First-principles data

| Formula | Space group | System | Theory | Surface energy [J/m2] |
|---|---|---|---|---|
| Ga3VHf4(100) surface | I4/mcm, no. 140 | film 10.4 angstroms in thickness | r2SCAN | 2.05 |
| TiMgO3(100) surface | P-1, no. 2 | film 20.1 angstroms in thickness | HSE06 | 0.82 |